r²SCAN predicts that an O vacancy filled by one H in amorphous In2O3 (150-atom simulation cells) (charge -1, H coordinated by 2 In (1.81 Å, 2.19 Å), nearest-neighbour O of H at 2.50 Å) (remark: a learned potential made the glass; this method's wavenumbers just missed their lab check) has a frequency of the highest harmonic H mode of 1390 cm⁻¹ and a net Bader charge of H of -0.46 e. HSE06 on r2SCAN geometries predicts that an O atom (bonded to 3 In and 1 Zn; 3.30 Å from the defect) at interstitial H (charge -1; as a hydroxyl; nearest metals Zn at 2.4 Å, In at 2.7 Å, In at 3.1 Å, Ga at 3.1 Å and Ga at 3.2 Å) in amorphous mixed oxide of indium, gallium and zinc in the atomic proportions 4:1:1 (remark: such values missed their lab check; a learned potential made the glass; it may ionize in a larger cell; metals trap two of the electrons, and in HSE06 such forms are almost never as stable as charge +1; includes a lasting rearrangement of the glass) has a C_Q(¹⁷O) of 2.65 MHz. r²SCAN gives an As vacancy defect paired with Be substituting for Al (Vac_As–Be_Al) in zinc blende aluminum arsenide in F-43m (charge +2, C3v symmetry, further mode above the host's phonon bands: the only one, largest on an Al with 3 As as neighbours) a harmonic frequency of 418 cm⁻¹. r2SCAN+rVV10 gives 3-atom rhenium nucleus on α-cristobalite SiO2(101) bearing 4.9 single (non-geminal) silanols per nm² (energetically preferred flat adsorption geometry) (remark: may include a change of the surface itself; the flat form isn't level) a minimum intra-cluster Re-Re bond length of 2.21 Å, a shortest interatomic distance to O in the surface of 2.24 Å, a sum of the Bader charges of the cluster atoms of 0.16 e, a Hirshfeld net spin population N↑ − N↓ of the cluster of 1.1 μB and an adhesion energy relative to the free cluster frozen in its supported geometry (positive = bound) of 2.01 eV. HSE06//r2SCAN+rVV10 predicts that the reaction HF(g) → HF(surface, split or whole) on GaN(10-10) with one NH2 on each top Ga and one H on each top N, after adsorption of 8.1 HF per nm² (0.99 nm² slab cell) (remark: not checked against measurements) has a mean energy of reaction for building up this coverage from zero of -1.13 eV and an average reaction energy from 6.1 per nm² to this coverage of -0.95 eV. ωB97X-D3(BJ) predicts that gaseous Al(CH3CH(CH3)O)(CH3S)(CH3) has a μ_tot of 0.99 D. r2SCAN+rVV10 gives polar orthorhombic (Pca21) HfO2 with Ti on 12.5% of the cation sites ((001) film at -2% biaxial strain, one quasi-random Hf28Ti4O64 cell, uniform polarization reversal through the tetragonal structure) (remark: the tetragonal structure is distorted) a mean anion–cation relative displacement of 0.611 Å and an anion effective charge Z_eff averaged over its displacement of -2.03 e. HSE06 gives C substituting for O (C_O) in A-type lanthanum(III) oxide (charge 0, spin 1, on the O site with 6 La at a mean 2.73 Å, about C2h symmetry, nucleus: O with 4 La at 2.34 to 2.44 Å, 5.08 Å from the atom with the most spin, mean of 2 alike) an isotropic ¹⁷O HFCC of -1.30 MHz, a uniaxial hyperfine constant b of the oxygen-17 nucleus (A∥ = a + 2b) of -0.53 MHz, an electric quadrupole interaction constant eQV_zz/h of O-17 of -0.51 MHz, a η of 0.10, a spin density integrated over the atom's Voronoi cell of 0.005 electrons and a site-projected net spin of p character (PAW sphere) of 0.005 electrons. a mean-field microkinetic model on rev-vdW-DF2 (worse than guessing on published processes) gives NiSi thermal ALD (Ni(CH2CHCH2)2 pulse, then Si2H6 pulse) on the Ni/Si-terminated (010) face of NiSi, axes b < a < c (doses: 10 Pa for 2 s then 100 Pa for 10 s, with 5 s purges) (remark: this model missed its lab check; growth from the precursor alone may be false; the precursor already loosens a ligand as it lands; the model has no sink for the precursor's carbon, so any that stays limits growth; saturation is unsure, as dense layers rebuild the surface; no growth of NiSi, with solid C favoured; that may be false, as this functional puts deposition too far uphill; not yet steady; a gap in growth may be false, as a full layer can jam in the model) a net GPC (Ni, 100 °C) of 0.019 atoms/nm² and a net GPC (Si, 100 °C) of 0.037 atoms/nm². RPBE//r2SCAN+rVV10 predicts that the etch step (*Ge)SiCl3 + *Si-Cl → *Ge-*Si + SiCl4(g), where the two that stay were already bonded before the step (SiCl4 leaving, with a neighbour's Cl; once the site has reacted with 2 Cl2; Ge in place of two of the site's Si neighbours) on Si(100)(2×1)-Cl, one Cl atop each dimer atom (1.18 nm² slab cell) (remark: r2SCAN+rVV10 missed its lab check on barriers; includes the strain of a crowded layer) has an E_a (relative to an intermediate) of 0.03 eV, a reverse reaction barrier with the products still adsorbed of 1.80 eV and an effective activation energy E_a,eff (largest uphill climb from any state to a later one, desorption included) of 0.03 eV. r2SCAN+rVV10 predicts that the reaction Ta-N + H2 → Ta-H + H-N of one molecule with one Ta-N bond in vitreous Ta3N5 (product structure, from one representative bond of length 2.18 Å between the attacked Ta (bound to 6 N) and the departing N (bound to 3 Ta, at 92° and 95° to the bond)) (remark: a learned potential made the glass; other bonds change too; the attacked bond doesn't fully break) has a Ta–N distance for the scissile bond (attacked to departing atom) of 2.15 Å, a r(Ta_attacked–H_mol) for the molecule's attacking atom of 1.92 Å, a d(H_attacking–H_transferred) of 2.25 Å and a distance of the transferred hydrogen atom from the leaving nitrogen atom of 1.02 Å. r²SCAN gives an O atom (bonded to 1 Ga and 3 Zn; to 1 Ga and 2 Zn without the defect; 3.96 Å from the defect) at interstitial H (charge -1; as a hydroxyl; nearest metals Zn at 2.2 Å, Zn at 2.4 Å, Zn at 2.5 Å, Zn at 2.6 Å and Zn at 2.7 Å) in amorphous GaZnO_x (Ga/Zn = 1/2) (remark: not checked against measurements; a learned potential made the glass; metals trap two of the electrons, and in HSE06 such forms are almost never as stable as charge +1; includes a lasting rearrangement of the glass; without the cell's charged background, about 0.2 eV higher per unit of positive charge; with the core hole its sign may differ) an O 1s binding energy shift in the initial-state approximation, relative to the O mean in the pristine film of 0.47 eV and an initial-state chemical shift of the O 1s XPS binding energy from the same atom's defect-free value of 0.82 eV.